Computed values

At the OFR2 level, a neutral vacancy on the selenium sublattice (site 5 of 6) in RaGa$_{2}$SiSe$_{6}$ (P1, #1) (30-site supercell, all Δμ = 0 relative to the elemental phases) (remark: doubtful: it includes the strain energy of another functional's geometry) shows a formation enthalpy of 2.05 eV.

According to HSE06 hybrid DFT, a neutral tin-on-gold antisite (site 3 of 3) in Pd$_{7}$Au$_{6}$Sn$_{3}$ (P4/mmm, #123) (32-site supercell, all Δμ = 0 relative to the elemental phases) (remark: doubtful: it includes the strain energy of another functional's geometry) has a formation enthalpy of -0.02 eV.

At the DFT (PBEsol) level, a neutral vacancy on the sulfur sublattice in Cu$_{3}$TaS$_{3}$Te (R3m, #160) (32-site supercell, all Δμ = 0 relative to the elemental phases) shows a formation enthalpy of 4.15 eV.

At the HSE06 hybrid DFT level, neutral hydrogen in an interstitial position in Y$_{2}$ScGaN$_{4}$ (C2/m, #12) (32-site supercell, all Δμ = 0 relative to the elemental phases) (remark: doubtful: it includes the strain energy of another functional's geometry) shows a formation enthalpy of 0.52 eV.

At the DFT-LDA level, a neutral vacancy on the lanthanum sublattice in CaLaNi$_{4}$In$_{2}$ (Pmm2, #25) (32-site supercell, all Δμ = 0 relative to the elemental phases) (remark: doubtful: it includes the strain energy of another functional's geometry) shows a formation enthalpy of 3.62 eV.

According to r2SCAN meta-GGA, a neutral vacancy on the titanium sublattice (site 1 of 2) in Al$_{4}$Ti$_{3}$C$_{6}$ (R$\bar{3}$m, #166) (52-site supercell, all Δμ = 0 relative to the elemental phases) has a formation enthalpy of 9.10 eV.

According to DFT (PBEsol), a neutral native fluorine interstitial in FrOsF$_{6}$ (R$\bar{3}$, #148) (24-site supercell, all Δμ = 0 relative to the elemental phases) has a formation enthalpy of 0.37 eV.

According to DFT-LDA, neutral oxygen in an interstitial position in Y$_{3}$Pt$_{12}$Sn (P4/mmm, #123) (32-site supercell, all Δμ = 0 relative to the elemental phases) (remark: doubtful: it includes the strain energy of another functional's geometry) has a formation enthalpy of -0.46 eV.

At the optB86b-vdW level, a neutral vacancy on the scandium sublattice (site 2 of 2) in LiSc$_{2}$TaO$_{6}$ (R3, #146) (70-site supercell, all Δμ = 0 relative to the elemental phases) (remark: doubtful: it includes the strain energy of another functional's geometry) shows a formation enthalpy of 14.19 eV.

According to HSE06 hybrid DFT, a neutral vacancy on the fluorine sublattice in FrRuF$_{6}$ (R$\bar{3}$m, #166) (24-site supercell, all Δμ = 0 relative to the elemental phases) has a formation enthalpy of 3.29 eV.

According to r2SCAN+SOC, neutral hydrogen in an interstitial position in Ir$_{2}$Ga (P2/m, #10) (Ga-rich case, periodic cell with 24 atoms) (remark: doubtful: it includes the strain energy of another functional's geometry) has a formation enthalpy of 0.72 eV.

According to MACE-MPA-0 (machine-learned potential), a neutral vacancy on the nitrogen sublattice in Ca$_{9}$Bi$_{3}$N$_{2}$ (P$\bar{3}$m1, #164) (28-site supercell, all Δμ = 0 relative to the elemental phases) has a formation enthalpy of 3.49 eV.

According to OFR2, a neutral copper-on-arsenic antisite (next to 3 Ca and 6 Cu) in CaCuAs (P31m, #157) (27-site supercell, all Δμ = 0 relative to the elemental phases) (remark: doubtful: it includes the strain energy of another functional's geometry) has a formation enthalpy of 2.10 eV.

At the DFT (PBEsol) level, a neutral Cr vacancy (4-fold site) in KCr3O8 (P-1) (36-atom cell, from the pure elements) (remark: doubtful: it relaxed to a cell whose proportions differ from the given one's by over 8%) shows a formation enthalpy of 7.51 eV.

At the PET-MAD-S 1.6 (machine-learned potential) level, a neutral Al-on-Hf antisite in Al4HfZr2C6 (R-3m) (52-atom cell, from the pure elements) shows a formation enthalpy of 3.57 eV.

According to DFT (PBEsol), a neutral hafnium-on-copper antisite (13-fold site) in HfTi$_{3}$Cu$_{2}$ (P4mm, #99) (24-site supercell, all Δμ = 0 relative to the elemental phases) has a formation enthalpy of 1.82 eV.

At the r2SCAN meta-GGA level, a neutral N vacancy (site 3 of 3) in Sc4InN5 (R-3m) (30-atom cell, from the pure elements) shows a formation enthalpy of 2.55 eV.

According to GAM, a neutral vacancy on the cesium sublattice in CsH (P6$_{3}$/mmc, #194) (Cs-rich case, periodic cell with 36 atoms) has a formation enthalpy of 2.32 eV.

At the DFT (PBEsol) level, a neutral vacancy on the zinc sublattice in RuZnSn$_{4}$ (I4/mcm, #140) (24-site supercell, all Δμ = 0 relative to the elemental phases) (remark: doubtful) shows a formation enthalpy of 0.03 eV.

At the DFT-LDA level, a neutral magnesium-on-zirconium antisite (next to 1 Mg, 12 Ni and 3 Zr) in MgZr$_{3}$Ni$_{8}$ (Cm, #8) (36-site supercell, all Δμ = 0 relative to the elemental phases) (remark: doubtful: it includes the strain energy of another functional's geometry) shows a formation enthalpy of 1.04 eV.

According to r2SCAN meta-GGA, a neutral barium-on-indium antisite (4-fold site) in BaAuIn$_{3}$ (I4mm, #107) (25-site supercell, all Δμ = 0 relative to the elemental phases) has a formation enthalpy of 0.56 eV.

At the rMS-RPBEl level, a neutral Pt-on-Sc antisite in ScPt3Al2 (P63/mmc) (48-atom cell, from the pure elements) (remark: doubtful: it includes the strain energy of another functional's geometry) shows a formation enthalpy of 3.34 eV.

At the r2SCAN+SOC level, a neutral vacancy on the selenium sublattice (site 1 of 2) in CsRbLi$_{2}$Se$_{2}$ (P4mm, #99) (48-site supercell, all Δμ = 0 relative to the elemental phases) (remark: doubtful: it includes the strain energy of another functional's geometry) shows a formation enthalpy of 4.98 eV.

At the r2SCAN meta-GGA level, a neutral copper-on-aluminum antisite (next to 4 Al and 8 Cu) in Cu$_{7}$GaAl$_{4}$ (P$\bar{1}$, #2) (24-site supercell, all Δμ = 0 relative to the elemental phases) (remark: doubtful) shows a formation enthalpy of 0.06 eV.

At the SevenNet-l3i5 (machine-learned potential) level, a neutral vacancy on the sulfur sublattice (site 2 of 3) in La$_{3}$CdAlS$_{7}$ (P6$_{3}$, #173) (24-site supercell, all Δμ = 0 relative to the elemental phases) shows a formation enthalpy of 2.73 eV.

According to SevenNet-l3i5 (machine-learned potential), a neutral W-on-Mo antisite (next to 8 W) in W2Mo5 (I4/mmm) (35-atom cell, W-rich) has a formation enthalpy of 0.03 eV.

At the DFT (PBEsol) level, a neutral antimony-on-cadmium antisite in CdSb$_{2}$ (I4$_{1}$22, #98) (Cd-rich case, periodic cell with 24 atoms) shows a formation enthalpy of 1.09 eV.

According to SCAN, a neutral selenium-on-tellurium antisite in Ge$_{4}$Se$_{3}$Te (Pm, #6) (32-site supercell, all Δμ = 0 relative to the elemental phases) (remark: doubtful: it includes the strain energy of another functional's geometry) has a formation enthalpy of -0.49 eV.

At the PET-OMat-S (machine-learned potential) level, a neutral native silicon interstitial in LaSi$_{2}$TaO$_{8}$ (I$\bar{4}$, #82) (24-site supercell, all Δμ = 0 relative to the elemental phases) shows a formation enthalpy of 3.90 eV.

According to DFT (PBEsol), a neutral gallium-on-platinum antisite (site 2 of 3) in La$_{2}$ScPt$_{4}$Ga$_{3}$ (P$\bar{4}$m2, #115) (30-site supercell, all Δμ = 0 relative to the elemental phases) has a formation enthalpy of 0.91 eV.

At the DFT (PBEsol) level, a neutral copper-on-zinc antisite in PdCuZn$_{2}$ (P4/mmm, #123) (32-site supercell, all Δμ = 0 relative to the elemental phases) shows a formation enthalpy of 0.30 eV.

At the MACE-MPA-0 (machine-learned potential) level, a neutral vacancy on the nickel sublattice in V$_{2}$CoNiSi$_{2}$ (R$\bar{3}$m, #166) (24-site supercell, all Δμ = 0 relative to the elemental phases) (remark: doubtful: it relaxed to a cell whose proportions differ from the given one's by over 8%) shows a formation enthalpy of 0.24 eV.